DFT results

Crystal	Symmetry	System	Theory	Remark	Result
Na₆O₂BrCl	Fm-3m	selenium substituting for bromine (SeBr), 1 in 4	WC	-	net spin magnetic moment per cell 1 μB; largest on-site spin moment 0.205 μB
CuPt-ordered In₀.₅Al₀.₅P	-	(11-20) surface, 4.0 Å film	MACE-MPA-0+D3(BJ) (machine-learned potential)	-	surface energy per unit area 0.8 J/m^2
GaIn₃Te₂Se₂	P3m1	bismuth substituting for tellurium (BiTe) (site 1 of 2), 1 in 8	r²SCAN+rVV10	doubtful: the moment doesn't fit the electron count, so bands are partly filled on this k-mesh	calculated ε(lowest unoccupied) − ε(highest occupied) 0.000 eV
NiMnPtPdCo₂Fe₂	R3m	-	GGA-PBEsol	-	D(E) averaged from about 0.4 eV below to about 0.4 eV above E_F 1.176 states/eV per atom; spin polarisation near the Fermi level -51.13 %; largest on-site spin moment 3.417 μB
WTaSi₄	-	(010) thin film, about 8 Å thick ({001} on the underlying tetragonal axes), with As for the outermost Si	GGA-PBE	doubtful	D(E) averaged from about 0.2 eV below to about 0.2 eV above E_F 0.443 states/eV per atom
LaTe	-	(001) film, about 10 Å thick, with Ce for the outermost La	GGA-PBE	-	D(E) averaged from about 0.2 eV below to about 0.2 eV above E_F 2.934 states/eV per atom; spin polarisation near the Fermi level 81.14 %; largest on-site spin moment 1.122 μB
CdCaBr₄	P2/m	free-standing 2D crystal, 1 layer	HSE06@PBE	-	electron affinity 3.7 eV
NiCoSi₂	Pmn2₁	(010) surface, 5.2 Å film	GGA-PBE	-	D(E) averaged from about 0.2 eV below to about 0.2 eV above E_F 0.999 states/eV per atom